1. Pt<sub>7</sub>VGe<sub>2</sub> (I4/mmm), Ti on the vanadium site (Ti<sub>V</sub>), 1 in 5: PBEsol substitution energy -1.8 eV